Computed values

At the r2SCAN+rVV10 with HSE06 band edges level, the tetragonal CrO$_2$(100)/cubic Y$_2$O$_3$(110) interface (remark: this method failed a lab check: a barrier's change between two metals on one substrate) shows an electron Schottky barrier of 3.34 eV and a hole Schottky barrier of 2.34 eV.
At the r2SCAN+rVV10 with HSE06 band edges level, the cubic Ge(111)/tetragonal Ca$_4$Sb$_2$O(001) heterointerface shows a valence band step from Ca$_4$Sb$_2$O to Ge of 0.955 eV and a conduction band step from Ca$_4$Sb$_2$O to Ge of 0.261 eV.
According to r2SCAN+rVV10 with HSE06 band edges, R-3m Bi2Se3(0001) on Cmcm NaAlF4(010) has a valence band step from NaAlF$_4$ to Bi$_2$Se$_3$ of 4.07 eV and a conduction band step from NaAlF$_4$ to Bi$_2$Se$_3$ of -5.00 eV.
At the r2SCAN+rVV10 with HSE06 band edges level, P2/c MgWO4(010) on P3221 SiO2(01-11) shows a valence band step from SiO$_2$ to MgWO$_4$ of 0.502 eV and a conduction band step from SiO$_2$ to MgWO$_4$ of -2.55 eV.
At the r2SCAN+rVV10 level, cubic TlBr(110) covered by cubic CoSi$_2$(111) shows a shortest interatomic distance across the interface of 2.46 Å and an interface dipole of 0.456 eV.
According to r2SCAN+rVV10, P42/nmc HfO2(101) on Fd-3m Ge(111), fit 2 has an ideal work of separation (W$_{sep}$) of 1.04 J m-2, a shortest interatomic distance across the interface of 1.90 Å and an interface dipole of -1.03 eV.
According to r2SCAN+rVV10, Fm-3m HfO2(110) on Fd-3m Si(100) has a shortest interatomic distance across the interface of 1.70 Å and an interface dipole of -2.28 eV.
At the r2SCAN+rVV10 level, tetragonal InGaAs$_2$(100) [zincblende (110)] covered by hexagonal BN(0001) shows an ideal work of separation (W$_{sep}$) of 0.268 J m-2, a shortest interatomic distance across the interface of 3.38 Å and an interface dipole of -0.314 eV.
At the r2SCAN+rVV10 level, the 1L-BiOCl/PdBi$_2$ interface shows an unrelaxed interfacial cleavage energy of 0.276 J m-2, an interfacial separation d$_{int}$ of 3.39 Å, a WF of the contact of 3.81 eV and a vacuum level shift on adding the 2D layer of 0.545 eV.
At the r2SCAN+rVV10 level, kesterite-type Cu$_2$ZnSnS$_4$(100) covered by cubic LaRu$_2$(100) (remark: this method failed a lab check: work of separation) shows an ideal work of separation (W$_{sep}$) of 2.81 J m-2.
According to r2SCAN with HSE06 band edges, Hf3Sn on amorphous HfO2 (remark: a learned potential made the glass; doubtful) has a hole Schottky barrier of 4.34 eV.
According to r2SCAN+rVV10, orthorhombic Sn$_2$S$_3$(001) covered by cubic TiW(111) [bcc (111)] has a shortest interatomic distance across the interface of 2.34 Å and an interface dipole of -1.72 eV.
At the HSE06 with spin–orbit coupling level, an Al$_{0.3125}$Ga$_{0.6875}$As$_{0.1875}$Sb$_{0.8125}$/GaAs$_{1-x}$Sb$_x$ (x = 0.625) heterostructure, pseudomorphic on InAs(001) shows a conduction band step from Al$_{0.3125}$Ga$_{0.6875}$As$_{0.1875}$Sb$_{0.8125}$ to GaAs$_{0.375}$Sb$_{0.625}$ of -0.422 eV, a valence band step from GaAs$_{0.375}$Sb$_{0.625}$ to Al$_{0.3125}$Ga$_{0.6875}$As$_{0.1875}$Sb$_{0.8125}$ of -0.119 eV, a computed band gap E$_g$ of Al$_{0.3125}$Ga$_{0.6875}$As$_{0.1875}$Sb$_{0.8125}$ of 0.852 eV and a computed band gap E$_g$ of GaAs$_{0.375}$Sb$_{0.625}$ of 0.310 eV.
At the r2SCAN+rVV10 level, rhombohedral KLaO$_2$(10$\bar{1}$4) covered by hexagonal AlB$_2$(10$\bar{1}$1) shows a shortest interatomic distance across the interface of 1.74 Å and an interface dipole of 2.25 eV.
At the r2SCAN+rVV10 with HSE06 band edges level, the ilmenite-type CaSnO$_3$(10$\bar{1}$4)/cubic ZnSe(110) heterointerface shows a valence band step from ZnSe to CaSnO$_3$ of -2.19 eV and a conduction band step from ZnSe to CaSnO$_3$ of 0.272 eV.
According to r2SCAN+rVV10, cubic Cu$_3$TaS$_4$(100) covered by monoclinic Bi$_2$O$_3$(10$\bar{1}$) has a shortest interatomic distance across the interface of 2.01 Å.
According to r2SCAN+rVV10, the interface between W(110) and Nb$_2$O$_5$(100) (remark: this method failed a lab check: a work of adhesion's change between two substrates) has a separation work of 2.41 J m-2, a metal–substrate work of adhesion W$_a$ (not exceeding 2σ_metal) of 2.41 J m-2 and an angle of contact of 113 degrees.
At the r2SCAN+rVV10 with HSE06 band edges level, Fdd2 Sr3As4(110) on P213 ZrOS(100) shows a valence band step from ZrOS to Sr$_3$As$_4$ of 1.38 eV and a conduction band step from ZrOS to Sr$_3$As$_4$ of -0.971 eV.
At the r2SCAN+rVV10 with HSE06 band edges level, the Nowotny–Juza LiZnP(110)/tetragonal ZnSnP$_2$(110) heterointerface shows a valence band step from ZnSnP$_2$ to LiZnP of 0.308 eV and a conduction band step from ZnSnP$_2$ to LiZnP of 0.443 eV.
According to r2SCAN+rVV10, tetragonal Pd$_4$Se(001) covered by orthorhombic Ru$_2$Si(001) has an ideal work of separation (W$_{sep}$) of 3.83 J m-2, a shortest interatomic distance across the interface of 2.32 Å and a contact potential difference Φ(Ru$_2$Si) − Φ(Pd$_4$Se) of -0.0464 eV.
At the r2SCAN+rVV10 with HSE06 band edges level, WSe2 on SnSe2 shows a conduction band step from SnSe$_2$ to WSe$_2$ of 1.49 eV.
At the r2SCAN+rVV10 level, hexagonal ZnO(0001)A covered by rhombohedral CdCl$_2$(0001) shows an ideal work of separation (W$_{sep}$) of 0.751 J m-2, a shortest interatomic distance across the interface of 2.08 Å and an interface dipole of -0.425 eV.
According to r2SCAN+rVV10, Fm-3m Ir(111) on P6422 TaSi2(0001) has an ideal work of separation (W$_{sep}$) of 5.99 J m-2, a shortest interatomic distance across the interface of 2.35 Å and a contact potential difference Φ(Ir) − Φ(TaSi$_2$) of 1.34 eV.
According to r2SCAN+rVV10, tetragonal K$_2$UO$_4$(001) covered by fcc Cu(111) (remark: this method failed a lab check: work of separation) has an ideal work of separation (W$_{sep}$) of 0.409 J m-2.